First-principles data

PbCdTe$_2$ (space group R$\bar{3}$m), Te$_{\mathrm{Pb}}^{×}$, 28-atom cell
functional: GGA-PBE
density of states within about 0.4 eV of the Fermi level: 0.283 states/eV per atom